Relaxed structures from a DFT study of randomly placed Mo atoms on Cu sites in Cu (Fm-3m); 5.8 per 100 lattice sites, begun with parallel moments

They can include metastable forms, forms that only their symmetry keeps from distorting, and reference structures, such as a clean host or a free molecule. Many lattices were held, and may come from another functional. Learned potentials proposed many of the starting structures, and made any amorphous part.

A periodic cell (196 Cu and 12 Mo atoms), relaxed in PBEsol with the lattice free:
208
Lattice="3.5902 -8.9889 8.9542 3.6346 -7.1874 -10.759 12.5983 5.3758 -0.0308" pbc="T T T"
Cu 9.111 -3.69 -9.104
Cu 5.386 -7.197 -8.983
Cu 7.208 -5.427 -9.042
Cu 10.878 -5.428 -9.003
Cu 12.631 -3.637 -9.002
Cu 16.228 -3.609 -8.983
Cu 14.436 -1.832 -8.967
Cu 5.432 -8.972 -7.171
Cu 9.029 -8.965 -7.203
Cu 3.612 -7.214 -7.166
Cu 10.856 -7.204 -7.207
Cu 7.199 -7.15 -7.232
Cu 5.365 -5.416 -7.211
Cu 9.066 -5.393 -7.236
Cu 12.645 -5.436 -7.197
Cu 16.238 -5.395 -7.221
Mo 7.217 -3.56 -7.216
Cu 10.862 -3.635 -7.205
Cu 14.401 -3.636 -7.218
Cu 12.608 -1.83 -7.22
Cu 14.426 -0.022 -7.172
Cu 16.212 -3.627 -5.454
Cu 5.442 -10.808 -5.44
Cu 7.227 -8.992 -5.422
Cu 5.436 -7.17 -5.41
Cu 12.632 -7.205 -5.38
Cu 16.236 -7.179 -5.448
Mo 8.979 -7.127 -5.377
Cu 3.631 -5.389 -5.403
Cu 7.149 -5.38 -5.371
Cu 10.88 -5.397 -5.402
Cu 14.426 -5.411 -5.419
Cu 12.642 -3.615 -5.413
Cu 10.852 -1.84 -5.389
Cu 14.412 -1.834 -5.447
Cu 12.594 -0.023 -5.434
Cu 8.992 -10.78 -5.347
Cu 10.767 -8.899 -5.302
Cu 9.073 -3.69 -5.318
Cu 5.353 -3.58 -5.348
Cu 7.164 -1.771 -5.285
Cu 16.248 -8.957 -3.678
Cu 18.031 -7.186 -3.667
Cu 12.586 1.822 -3.65
Cu 8.986 -12.623 -3.582
Cu 7.223 -10.826 -3.605
Cu 14.422 -10.789 -3.649
Mo 5.441 -9.011 -3.599
Cu 8.978 -8.986 -3.552
Cu 12.606 -8.98 -3.59
Cu 3.618 -7.2 -3.628
Cu 14.421 -7.199 -3.623
Cu 10.829 -7.135 -3.568
Cu 5.384 -5.397 -3.585
Cu 12.649 -5.388 -3.609
Cu 16.21 -5.431 -3.641
Cu 3.61 -3.56 -3.574
Cu 7.197 -3.624 -3.608
Cu 10.845 -3.636 -3.581
Cu 14.441 -3.607 -3.641
Cu 12.611 -1.859 -3.615
Cu 5.364 -1.765 -3.593
Cu 9.054 -1.818 -3.632
Cu 7.218 0.037 -3.604
Cu 10.844 -0.019 -3.629
Mo 14.39 0.006 -3.628
Cu 10.785 -10.812 -3.547
Cu 7.196 -7.155 -3.542
Cu 9.007 -5.377 -3.525
Cu 14.457 -12.634 -1.874
Mo 16.26 -10.782 -1.875
Cu 14.437 -8.978 -1.862
Cu 18.058 -8.973 -1.853
Cu 16.264 -7.2 -1.861
Cu 8.966 -14.428 -1.82
Cu 7.19 -12.584 -1.829
Cu 10.795 -12.647 -1.843
Cu 5.429 -10.806 -1.777
Cu 8.958 -10.797 -1.826
Cu 12.653 -10.8 -1.848
Cu 7.227 -8.993 -1.764
Cu 10.802 -8.956 -1.843
Cu 5.405 -7.165 -1.773
Cu 9.011 -7.175 -1.791
Cu 12.63 -7.159 -1.831
Cu 3.638 -5.4 -1.795
Cu 7.191 -5.359 -1.772
Cu 10.837 -5.398 -1.791
Cu 14.443 -5.372 -1.846
Cu 5.384 -3.598 -1.789
Cu 9.042 -3.611 -1.788
Cu 12.63 -3.62 -1.81
Cu 16.215 -3.615 -1.813
Cu 1.79 -3.543 -1.782
Cu 14.418 -1.865 -1.83
Cu 3.596 -1.782 -1.792
Mo 7.222 -1.803 -1.808
Cu 10.818 -1.826 -1.824
Cu 5.383 0.007 -1.803
Cu 9.064 0.008 -1.83
Cu 12.568 -0.024 -1.82
Cu 10.842 1.79 -1.832
Cu 12.6 3.585 -1.83
Cu 8.897 -12.658 -0.076
Cu 14.425 -10.788 -0.058
Cu 12.632 -8.936 -0.081
Cu 7.164 -14.409 -0.01
Cu 7.217 -10.787 0.002
Mo 10.791 -10.828 0.013
Cu 5.444 -8.977 -0.013
Cu 8.982 -8.951 -0.013
Cu 16.262 -9.001 -0.017
Cu 3.634 -7.234 0.018
Cu 7.187 -7.159 -0.022
Cu 10.814 -7.197 -0.03
Mo 14.466 -7.169 -0.019
Cu 18.021 -7.203 -0.016
Cu 5.384 -5.376 0.017
Cu 9.013 -5.407 -0.011
Cu 12.604 -5.387 -0.012
Cu 16.259 -5.364 -0.028
Cu 3.607 -3.553 0.009
Cu 7.215 -3.616 0.024
Cu 10.811 -3.61 -0.026
Cu 14.411 -3.626 -0.011
Cu 1.779 -1.796 0.018
Cu 5.394 -1.781 0.019
Cu 9.053 -1.797 0.001
Cu 12.592 -1.849 -0.013
Cu 3.571 -0.034 -0.007
Cu 7.234 0.018 -0.017
Cu 10.833 -0.014 -0.027
Mo 14.422 -0.041 -0.027
Cu 5.406 1.723 -0.037
Cu 9.049 1.786 -0.047
Cu 12.599 1.789 -0.007
Cu 10.825 3.556 -0.033
Mo 12.519 -10.844 1.749
Cu 8.985 -7.2 1.749
Cu 7.23 -1.784 1.743
Cu 9.046 0.014 1.74
Cu 7.204 -12.578 1.782
Cu 5.427 -10.75 1.775
Cu 8.914 -10.732 1.835
Cu 14.422 -9 1.776
Cu 7.189 -8.946 1.78
Cu 10.758 -8.921 1.825
Cu 5.401 -7.185 1.785
Cu 12.602 -7.204 1.785
Cu 16.257 -7.183 1.793
Cu 3.628 -5.396 1.82
Cu 7.197 -5.416 1.779
Cu 10.824 -5.421 1.752
Cu 14.414 -5.369 1.796
Cu 1.813 -3.569 1.816
Cu 5.394 -3.588 1.78
Cu 9.051 -3.612 1.757
Cu 12.602 -3.62 1.775
Cu 16.221 -3.611 1.768
Cu 14.396 -1.86 1.784
Cu 3.586 -1.78 1.802
Cu 10.843 -1.81 1.765
Cu 5.406 -0.003 1.778
Cu 12.591 -0.015 1.786
Cu 10.809 1.784 1.768
Cu 14.41 -7.191 3.532
Cu 9.058 -5.522 3.516
Cu 16.214 -5.388 3.544
Cu 10.833 -3.621 3.535
Cu 9.079 -1.706 3.498
Cu 14.405 -0.025 3.519
Cu 5.43 -12.542 3.554
Cu 7.164 -10.751 3.583
Cu 5.402 -8.973 3.567
Cu 12.618 -8.981 3.586
Cu 8.959 -8.939 3.602
Cu 3.591 -7.206 3.578
Cu 7.172 -7.178 3.585
Cu 10.817 -7.203 3.579
Cu 5.393 -5.412 3.597
Cu 12.601 -5.417 3.565
Cu 3.619 -3.596 3.566
Cu 14.388 -3.618 3.575
Cu 12.602 -1.812 3.565
Cu 10.819 0.014 3.559
Mo 7.298 -3.594 3.685
Cu 12.643 -7.212 5.342
Cu 3.601 -5.404 5.344
Cu 14.393 -5.406 5.326
Mo 8.898 -3.628 5.263
Cu 12.584 -3.603 5.338
Cu 16.195 -3.624 5.314
Cu 10.805 -1.777 5.34
Cu 14.399 -1.798 5.322
Cu 5.39 -10.774 5.364
Cu 7.169 -8.978 5.375
Cu 5.353 -7.232 5.376
Cu 8.981 -7.188 5.392
Cu 10.823 -5.441 5.352
Cu 7.121 -5.513 5.455
Cu 3.573 -7.2 7.142
Cu 10.817 -7.218 7.129
Cu 12.619 -5.433 7.101
Cu 14.418 -3.613 7.069
Cu 5.362 -9.011 7.165
Cu 7.152 -7.251 7.184
Cu 8.98 -5.446 7.185
Cu 16.145 -3.633 8.91

A periodic cell (196 Cu and 12 Mo atoms), relaxed in PBEsol with the lattice free:
208
Lattice="3.585 -7.2208 -10.7702 -10.7684 3.6058 -7.1816 7.1716 10.817 -3.58" pbc="T T T"
Cu -1.684 3.59 -19.748
Cu 0.039 5.399 -19.733
Cu -1.695 1.681 -17.999
Cu 0.053 3.596 -17.963
Cu -1.715 5.519 -17.988
Cu 0.051 7.21 -17.99
Cu -7.152 -3.603 -17.92
Cu -3.554 -0.014 -17.937
Mo -3.447 3.602 -17.873
Cu 1.813 5.404 -17.949
Cu -5.321 -1.832 -17.831
Cu 0.037 1.775 -16.155
Cu 3.526 1.806 -16.181
Mo -1.88 3.6 -16.234
Cu 1.778 3.608 -16.151
Cu 5.304 3.687 -16.21
Cu 3.562 5.402 -16.158
Mo 0.017 8.966 -16.162
Cu -5.341 -3.623 -16.142
Cu -7.172 -1.797 -16.147
Cu -3.528 -1.784 -16.137
Cu -5.373 -0.018 -16.127
Cu -1.765 0.004 -16.142
Cu -3.608 1.688 -16.081
Cu 0.032 5.445 -16.148
Cu -3.645 5.51 -16.1
Cu -1.809 7.178 -16.137
Cu 1.849 7.189 -16.142
Cu -3.557 -3.616 -14.374
Mo -0.027 -3.628 -14.373
Cu -5.325 -1.814 -14.392
Cu 1.742 -1.766 -14.375
Cu -7.176 -0.014 -14.372
Cu -0.011 -0.003 -14.354
Cu 3.528 -0.003 -14.356
Cu 1.781 1.794 -14.353
Mo 5.466 1.803 -14.441
Cu 3.539 3.622 -14.356
Cu -1.81 -1.783 -14.343
Cu -3.578 -0.012 -14.319
Cu -5.389 1.79 -14.333
Cu -1.771 1.775 -14.333
Cu -3.606 3.604 -14.31
Cu 0.027 3.612 -14.334
Cu 7.222 3.71 -14.28
Cu -1.795 5.428 -14.328
Cu 1.784 5.416 -14.336
Cu 5.339 5.38 -14.339
Cu -3.591 7.233 -14.336
Cu 0.005 7.193 -14.312
Cu 3.578 7.177 -14.322
Cu -1.819 9.007 -14.339
Cu 1.834 8.99 -14.326
Cu -0.005 -5.453 -12.551
Cu 3.496 -1.806 -12.561
Cu -5.342 -0.011 -12.571
Cu 1.732 0.003 -12.553
Cu 5.375 -0.045 -12.576
Cu -7.164 1.75 -12.569
Cu -3.568 1.809 -12.574
Cu -0.01 1.801 -12.552
Cu 3.538 1.822 -12.555
Cu 7.233 1.834 -12.552
Cu -5.402 3.6 -12.574
Cu -1.779 3.601 -12.573
Cu 8.998 3.645 -12.556
Cu -3.589 5.399 -12.576
Cu -5.362 7.202 -12.566
Cu -1.795 7.216 -12.55
Cu -3.601 9.001 -12.555
Cu 0.001 9.014 -12.564
Cu -1.811 10.796 -12.558
Cu -1.823 -3.643 -12.534
Cu 1.731 -3.576 -12.516
Cu -3.573 -1.825 -12.549
Cu -0.039 -1.787 -12.527
Cu -1.796 -0.009 -12.534
Cu 1.781 3.609 -12.538
Cu 5.359 3.636 -12.535
Cu 0.002 5.396 -12.543
Cu 3.565 5.398 -12.527
Cu 7.129 5.422 -12.518
Cu 1.788 7.206 -12.537
Cu 5.36 7.183 -12.538
Cu 3.603 8.975 -12.542
Cu -0.05 -3.634 -10.752
Cu -7.157 -0.027 -10.773
Cu -3.584 -0.016 -10.778
Cu -8.983 1.775 -10.766
Cu -5.337 1.79 -10.807
Cu -1.814 1.802 -10.775
Cu 5.39 1.837 -10.781
Cu -7.159 3.599 -10.793
Cu -3.588 3.606 -10.795
Cu -0.03 3.603 -10.762
Cu 7.17 3.614 -10.764
Cu -5.377 5.394 -10.796
Cu -1.807 5.4 -10.801
Cu 1.776 5.408 -10.762
Cu 8.946 5.398 -10.774
Cu -3.579 7.186 -10.786
Cu -0.01 7.207 -10.774
Cu -1.8 9.003 -10.781
Cu 1.79 8.992 -10.757
Cu -3.556 10.814 -10.781
Cu 0.01 10.774 -10.753
Cu 1.778 -5.37 -10.718
Cu -1.811 -1.826 -10.749
Cu 1.714 -1.802 -10.711
Cu 5.395 -1.825 -10.719
Cu -0.024 0.011 -10.735
Mo 3.579 -0.006 -10.75
Cu 1.744 1.818 -10.743
Cu 3.568 3.597 -10.749
Cu 5.354 5.405 -10.725
Cu 3.571 7.198 -10.742
Cu 7.132 7.194 -10.741
Cu -5.325 8.979 -10.742
Cu -1.806 12.623 -10.749
Cu 3.517 -3.523 -10.623
Cu -0.051 -1.819 -8.958
Cu -5.337 -0.046 -8.972
Cu -1.833 -0.012 -8.992
Mo -7.132 1.797 -8.961
Cu -3.603 1.791 -8.986
Cu -0.045 1.807 -8.972
Cu -8.967 3.614 -8.983
Cu -5.34 3.627 -8.989
Cu -1.818 3.596 -8.991
Cu 1.767 3.608 -8.997
Cu 5.364 3.629 -8.96
Cu -7.165 5.374 -8.977
Cu -3.567 5.405 -9.004
Cu -0.034 5.397 -9.006
Cu 3.553 5.395 -8.968
Cu 7.188 5.396 -8.972
Cu -5.361 7.154 -9
Cu -1.794 7.196 -9.004
Cu 1.768 7.207 -8.977
Cu 5.357 7.188 -8.954
Cu -7.113 8.97 -8.974
Cu -3.538 8.989 -9.001
Cu -0.024 8.997 -8.987
Cu 3.574 9.01 -8.964
Cu -1.79 10.815 -8.998
Cu 1.787 10.798 -8.976
Cu -0.004 12.603 -8.998
Cu 1.736 -3.619 -8.936
Cu 3.575 -1.793 -8.9
Cu 1.748 0.012 -8.914
Cu 5.406 0.005 -8.926
Cu 3.578 1.826 -8.949
Cu -1.819 -1.828 -7.17
Cu 1.766 -1.844 -7.2
Cu -3.585 -0.032 -7.19
Cu -0.074 -0.01 -7.202
Cu 3.595 0.007 -7.188
Cu -5.344 1.786 -7.161
Cu -1.826 1.797 -7.21
Cu 1.759 1.838 -7.197
Cu 5.375 1.823 -7.163
Cu -7.16 3.623 -7.167
Cu -3.598 3.612 -7.2
Cu -0.026 3.602 -7.211
Cu 3.571 3.615 -7.189
Cu -5.367 5.419 -7.199
Cu -1.803 5.399 -7.217
Cu 1.736 5.38 -7.22
Cu 5.396 5.412 -7.193
Cu -3.558 7.181 -7.212
Cu -0.049 7.204 -7.225
Cu 3.562 7.212 -7.215
Cu 7.169 7.201 -7.17
Cu -1.805 9 -7.203
Cu 1.737 9.032 -7.213
Cu 5.387 9.015 -7.177
Cu -0.052 10.81 -7.209
Cu 3.576 10.827 -7.185
Cu 1.749 12.601 -7.214
Cu -1.829 3.62 -5.456
Cu 1.669 7.149 -5.457
Cu 1.776 -3.602 -5.393
Cu -0.045 -1.846 -5.398
Cu -1.812 -0.018 -5.393
Mo 1.756 -0.031 -5.417
Cu -3.58 1.775 -5.424
Cu -0.062 1.814 -5.406
Cu 3.595 1.83 -5.421
Cu -5.397 3.607 -5.425
Cu 1.749 3.596 -5.389
Cu -3.609 5.439 -5.418
Cu -0.048 5.403 -5.429
Mo 3.583 5.43 -5.372
Cu -1.794 7.205 -5.408
Cu 5.432 7.222 -5.362
Cu 7.19 9.033 -5.367
Mo 3.49 9.001 -5.268
Cu 5.389 10.817 -5.345
Cu 1.816 1.786 -3.678
Cu -0.113 3.678 -3.684
Cu -0.028 -0.013 -3.581
Cu -1.805 1.788 -3.604
Cu 3.596 3.575 -3.592
Cu 1.742 5.434 -3.596
Cu 3.672 7.138 -3.47
Cu 5.45 9.035 -3.541
Mo 0.072 1.949 -1.76
Mo 1.696 3.558 -1.779

A periodic cell (196 Cu and 12 Mo atoms), relaxed in PBEsol with the lattice free:
208
Lattice="-0.0328 7.1987 10.7659 -0.0141 -10.779 7.1645 14.4089 -0.007 -0.0389" pbc="T T T"
Cu 12.612 0.01 1.745
Cu 3.622 -1.788 1.783
Cu 7.203 -1.775 1.768
Mo 10.741 -1.792 1.759
Cu 14.401 -1.793 1.753
Cu 1.799 0.017 1.772
Cu 5.392 -0.042 1.788
Cu 8.964 0.025 1.77
Cu -0.003 -3.612 3.542
Cu 1.813 -1.757 3.536
Cu 12.597 -1.789 3.536
Cu 5.402 -5.373 3.57
Cu 3.598 -3.571 3.565
Cu 7.194 -3.569 3.555
Cu 10.795 -3.606 3.575
Cu 5.411 -1.795 3.577
Cu 8.961 -1.782 3.603
Cu 3.607 -0.01 3.57
Cu 7.193 -0.028 3.608
Cu 10.764 0.015 3.594
Cu -0.004 0.052 3.551
Cu 1.815 1.778 3.588
Cu 5.387 1.77 3.609
Cu 8.979 1.773 3.606
Cu 12.556 1.777 3.556
Cu 1.772 -7.209 5.324
Cu 5.424 -7.198 5.298
Cu 9.014 -7.19 5.277
Cu 12.597 -7.2 5.303
Cu 3.593 -5.379 5.313
Cu 7.21 -5.359 5.33
Cu 10.791 -5.414 5.301
Cu 14.392 -5.398 5.322
Cu 1.791 -3.606 5.324
Cu 5.4 -3.573 5.336
Cu 9 -3.576 5.316
Cu 12.597 -3.626 5.324
Cu 3.587 -1.781 5.339
Cu 10.814 -1.794 5.339
Cu 12.581 0.028 5.339
Mo 0.007 -1.775 5.367
Cu 7.184 -1.803 5.387
Cu 1.829 0.043 5.378
Cu 5.392 -0.011 5.356
Cu 8.989 -0.012 5.405
Cu -0.01 1.769 5.386
Cu 3.619 1.794 5.378
Cu 7.176 1.788 5.374
Cu 10.766 1.81 5.381
Cu 1.834 3.596 5.39
Cu 5.38 3.595 5.382
Cu 12.557 3.591 5.383
Cu 14.392 -10.781 7.123
Cu 9.051 -9.118 7.054
Cu 1.785 -9.019 7.122
Cu 5.412 -9.048 7.134
Cu 12.573 -9.005 7.088
Mo 3.633 -7.203 7.119
Cu 10.769 -7.209 7.068
Cu 14.387 -7.233 7.069
Cu 12.573 -5.423 7.103
Cu 9.042 -5.275 7.075
Cu 7.173 -3.591 7.142
Cu 10.825 -3.601 7.092
Cu 8.991 -1.834 7.134
Cu 12.591 -1.811 7.136
Cu 7.171 0.01 7.144
Cu 10.812 -0.005 7.129
Cu 14.384 0.027 7.144
Cu 8.972 1.828 7.134
Cu 12.59 1.818 7.123
Cu -0.002 3.576 7.121
Cu 10.761 3.632 7.14
Mo 7.327 -7.225 7.223
Cu 1.764 -5.413 7.156
Cu 5.419 -5.371 7.158
Cu -0.008 -3.613 7.174
Mo 3.577 -3.581 7.189
Cu 1.79 -1.776 7.185
Cu 5.409 -1.779 7.167
Cu 3.633 -0.002 7.156
Cu 1.814 1.823 7.155
Cu 5.39 1.798 7.168
Cu 3.613 3.59 7.183
Cu 7.164 3.591 7.154
Cu 10.763 -9.046 8.914
Cu 14.378 -8.972 8.875
Cu 1.873 -7.286 8.934
Mo 8.871 -7.19 8.853
Cu 12.443 -7.248 8.874
Cu 10.792 -5.356 8.921
Cu 8.978 -3.597 8.943
Cu 12.597 -3.616 8.937
Cu 10.823 -1.908 8.878
Cu 14.372 -1.823 8.938
Cu 12.633 0.01 8.905
Cu 10.82 1.893 8.852
Cu 8.946 3.589 8.94
Cu 12.583 3.617 8.909
Mo 0.021 5.403 8.928
Cu 7.161 5.394 8.93
Cu 10.777 5.37 8.939
Cu 7.112 -9.101 9.009
Cu 3.622 -9.033 8.959
Cu 5.395 -7.199 9.002
Cu 3.57 -5.395 9.011
Cu 7.135 -5.283 9
Cu 1.766 -3.563 9.025
Cu 5.378 -3.569 9.004
Cu 3.618 -1.767 9.014
Cu 7.163 -1.826 8.96
Mo 1.797 0.034 8.994
Cu 5.407 0.008 8.977
Mo 9.039 -0.006 9.047
Cu 3.639 1.814 8.98
Cu 7.141 1.832 8.965
Cu -0.026 1.862 8.968
Cu 1.815 3.564 8.967
Cu 5.378 3.629 8.97
Cu 3.563 5.401 8.962
Mo -0.02 -5.526 9.073
Mo 10.678 0.011 10.597
Mo 14.363 -7.089 10.668
Cu 8.974 -5.352 10.749
Cu 12.586 -1.816 10.721
Cu 14.353 0.016 10.728
Cu 12.592 1.832 10.712
Cu 10.767 3.569 10.713
Cu 5.366 5.413 10.742
Cu 8.937 5.387 10.69
Cu 12.583 5.38 10.721
Cu 7.173 7.182 10.725
Cu 3.584 -7.217 10.766
Cu 7.15 -7.188 10.789
Cu 10.783 -7.199 10.756
Cu 5.363 -5.385 10.769
Cu 1.877 -5.329 10.846
Cu 12.458 -5.331 10.795
Cu -0.026 -3.586 10.821
Cu 3.602 -3.556 10.784
Cu 7.151 -3.6 10.797
Cu 10.753 -3.556 10.753
Cu 8.897 -1.895 10.815
Cu 1.77 -1.791 10.809
Cu 5.396 -1.777 10.791
Cu 3.619 0.028 10.808
Cu 7.132 0.019 10.802
Cu 1.784 1.84 10.803
Cu 5.376 1.826 10.778
Cu 8.893 1.908 10.801
Cu -0.005 3.61 10.792
Cu 3.584 3.612 10.772
Cu 7.132 3.64 10.759
Cu 1.8 5.406 10.789
Cu 8.962 -7.176 12.51
Cu 3.624 -5.387 12.547
Cu 7.16 -5.394 12.538
Cu 10.721 -5.375 12.532
Cu 12.552 -3.564 12.54
Cu 10.761 -1.798 12.542
Cu 14.368 -1.766 12.514
Cu 1.771 0.014 12.54
Cu 12.573 0.015 12.521
Cu 10.762 1.833 12.533
Cu 12.579 3.585 12.517
Cu 14.373 -5.352 12.567
Cu 1.79 -3.57 12.581
Cu 5.371 -3.587 12.557
Cu 8.961 -3.606 12.58
Cu 3.581 -1.783 12.561
Cu 7.151 -1.796 12.581
Cu 5.368 0.014 12.595
Cu 8.942 0.016 12.553
Cu -0.028 1.789 12.55
Cu 3.578 1.822 12.573
Cu 7.127 1.82 12.567
Cu 1.776 3.621 12.574
Cu 5.362 3.626 12.554
Cu 8.921 3.607 12.553
Cu 1.826 -5.397 14.298
Cu 5.36 -5.392 14.332
Cu 8.948 -5.414 14.319
Cu 12.543 -5.377 14.278
Cu 3.579 -3.591 14.318
Cu 7.158 -3.619 14.316
Cu 10.762 -3.608 14.324
Cu -0.028 -3.54 14.31
Cu 1.765 -1.775 14.314
Cu 5.368 -1.804 14.327
Cu 8.967 -1.8 14.308
Cu 12.562 -1.787 14.296
Cu 3.554 0.007 14.33
Cu 7.174 0.015 14.331
Cu 10.775 0.016 14.278
Cu 14.363 0.001 14.3
Cu 1.754 1.799 14.319
Cu 8.957 1.815 14.304
Cu 12.572 1.799 14.3
Cu 10.764 -1.785 16.046
Cu 1.792 -3.556 16.105
Cu 5.358 -3.603 16.105
Cu 8.967 -3.626 16.066
Cu 12.551 -3.58 16.072
Cu 3.58 -1.808 16.079
Cu 7.179 -1.832 16.067
Cu 14.356 -1.816 16.078
Cu 10.778 -3.604 17.842
Cu 3.555 -3.581 17.911
